Computed values

- hexagonal MgRh3B2 (P6/mmm, no. 191): DFT (r2SCAN) reflectance at 450 nm 43 %, reflectance at 550 nm 53 %, reflectance at 633 nm 55 %, reflectance at 650 nm 55 %
- Hg (R-3m): DFT (r2SCAN) reflectance at 450 nm 64 %, reflectance at 550 nm 47 %, reflectance at 633 nm 34 %, reflectance at 650 nm 35 %
- orthorhombic NiCu2Al6 (Immm, no. 71): DFT (r2SCAN) reflectance at 450 nm 51 %, reflectance at 550 nm 24 %, reflectance at 633 nm 72 %, reflectance at 650 nm 79 %
- Ba2LaTeO6 (I4/m): DFT (r2SCAN) reflectance at 450 nm 16 %, reflectance at 550 nm 13 %, reflectance at 633 nm 11 %, reflectance at 650 nm 11 %
- tetragonal Au4Sn2BiSb (I4/mmm, no. 139): DFT (r2SCAN) reflectance at 450 nm 85 %, reflectance at 550 nm 83 %, reflectance at 633 nm 78 %, reflectance at 650 nm 78 %
- monoclinic Ag2Au2Zn (C2/c, no. 15): DFT (r2SCAN) reflectance at 450 nm 73 %, reflectance at 550 nm 86 %, reflectance at 633 nm 89 %, reflectance at 650 nm 89 %
- orthorhombic Mg2GaGe (Amm2, no. 38): DFT (r2SCAN) reflectance at 450 nm 65 %, reflectance at 550 nm 52 %, reflectance at 633 nm 46 %, reflectance at 650 nm 45 %
- cubic PtGaSn (F-43m, no. 216): DFT (r2SCAN) reflectance at 450 nm 55 %, reflectance at 550 nm 48 %, reflectance at 633 nm 53 %, reflectance at 650 nm 56 %
- rhombohedral Sc2MgRh4In (R-3m, no. 166): DFT (r2SCAN) reflectance at 450 nm 43 %, reflectance at 550 nm 48 %, reflectance at 633 nm 55 %, reflectance at 650 nm 58 %
- tetragonal Mg5AgGa4 (P4/mmm, no. 123): DFT (r2SCAN) reflectance at 450 nm 72 %, reflectance at 550 nm 83 %, reflectance at 633 nm 88 %, reflectance at 650 nm 89 %
- monoclinic PdAu3Al (C2/m, no. 12): DFT (r2SCAN) reflectance at 450 nm 55 %, reflectance at 550 nm 62 %, reflectance at 633 nm 69 %, reflectance at 650 nm 71 %
- rhombohedral Y8As3PTe4 (R-3m, no. 166): r2SCAN+rVV10 reflectance at 450 nm 30 %, reflectance at 550 nm 26 %, reflectance at 633 nm 23 %, reflectance at 650 nm 22 %
- Zr4PtAl (I422): DFT (r2SCAN) reflectance at 450 nm 55 %, reflectance at 550 nm 56 %, reflectance at 633 nm 61 %, reflectance at 650 nm 62 %
- orthorhombic ScAuAl2 (Cmcm, no. 63): DFT (r2SCAN) reflectance at 450 nm 52 %, reflectance at 550 nm 57 %, reflectance at 633 nm 56 %, reflectance at 650 nm 56 %
- hexagonal Co3Al9Si (P6_3/mmc, no. 194): DFT (r2SCAN) reflectance at 450 nm 56 %, reflectance at 550 nm 60 %, reflectance at 633 nm 60 %, reflectance at 650 nm 60 %
- cubic TaCoNiZn (F-43m, no. 216): DFT (r2SCAN) reflectance at 450 nm 43 %, reflectance at 550 nm 52 %, reflectance at 633 nm 60 %, reflectance at 650 nm 60 %
- GaSn5 (Cmmm): DFT (r2SCAN) reflectance at 450 nm 87 %, reflectance at 550 nm 86 %, reflectance at 633 nm 84 %, reflectance at 650 nm 83 %
- triclinic C22H16AgN2O8S8 (P-1, no. 2): r2SCAN+rVV10 reflectance at 450 nm 14 %, reflectance at 550 nm 12 %, reflectance at 633 nm 9 %, reflectance at 650 nm 8 %
- Sn3SeS2 (C2/c): r2SCAN+rVV10 reflectance at 450 nm 63 %, reflectance at 550 nm 58 %, reflectance at 633 nm 56 %, reflectance at 650 nm 55 %
- monoclinic La4SiTeS2 (P2/m, no. 10): r2SCAN+rVV10 reflectance at 450 nm 27 %, reflectance at 550 nm 25 %, reflectance at 633 nm 28 %, reflectance at 650 nm 29 %
- tetragonal Y2TiRh4As3 (P-4m2, no. 115): DFT (r2SCAN) reflectance at 450 nm 49 %, reflectance at 550 nm 50 %, reflectance at 633 nm 49 %, reflectance at 650 nm 48 %
- rhombohedral BaMgPtAg (R3m, no. 160): DFT (r2SCAN) reflectance at 450 nm 41 %, reflectance at 550 nm 53 %, reflectance at 633 nm 56 %, reflectance at 650 nm 56 %
- cubic AgSeF6 (Fm-3m, no. 225): DFT (r2SCAN) reflectance at 450 nm 0.0 %, reflectance at 550 nm 41 %, reflectance at 633 nm 82 %, reflectance at 650 nm 74 %
- tetragonal Y2CuGa (P4/mmm, no. 123): DFT (r2SCAN) reflectance at 450 nm 47 %, reflectance at 550 nm 48 %, reflectance at 633 nm 49 %, reflectance at 650 nm 50 %